Computed values

## HfZrO4 (Pc), La on Hf's site next to N on O's site, polar orthorhombic phase, Hf and Zr in alternate (001) planes, charge +1, spin 1/2, on the O site with 2 Hf and 2 Zr at a mean 2.19 Å, about C1 symmetry, nucleus: O with 2 Zr at 2.15 to 2.36 Å and 2 Hf at 2.18 to 2.33 Å, 2.57 Å from the atom with the most spin
HSE06 results
remark: this charge is never the stable one
net p spin on the atom (in its PAW sphere): 0.031 electrons

## monoclinic HfO2 (P21/c), complex formed by N substituting for O and S substituting for O (N_O–S_O), charge 0, spin 1/2, on the O site with 4 Hf at a mean 2.20 Å and the O site with 3 Hf at a mean 2.08 Å, about C1 symmetry, nucleus: N with 4 Hf at 2.14 to 2.33 Å, part of the defect and with the most spin
HSE06 results
remark: this charge is never the stable one
net p spin on the atom (in its PAW sphere): 0.306 electrons